Calculated properties

the transition state for diffusion of H into the stepped Rh(211) surface, the most weakly bound atom of an adsorbed layer of 15.5 H atoms/nm² (11 per cell), with the others left on the surface, between its most stable site on the surface and that up to 2.15 Å deep
functional: rev-vdW-DF2
largest atomic displacement in the host lattice caused by all the cell's hydrogen atoms together: 0.20 angstrom
host-lattice strain energy per cell due to all H atoms: 0.51 eV

transition state for O diffusion into Pd(111), the most weakly bound atom of an adsorbed layer of 10.1 O atoms/nm² (6 per cell), with the others left on the surface, between its most stable site up to 2.15 Å deep and that 2.15 to 4.3 Å deep
functional: rev-vdW-DF2
remark: the saddle leads to a state with another adatom moved
largest atomic displacement in the host lattice caused by all the cell's oxygen atoms together: 1.41 angstrom
host-lattice strain energy per cell due to all O atoms: 3.93 eV